DFT results

With ωB97M-V//ωB97X-D3(BJ), we obtain for gaseous IrCp(OH2) (name: aqua(cyclopentadienyl)iridium) (remark: a ground state's spin is unsure) a change in cation energy upon geometry optimization from the neutral structure of -0.33 eV.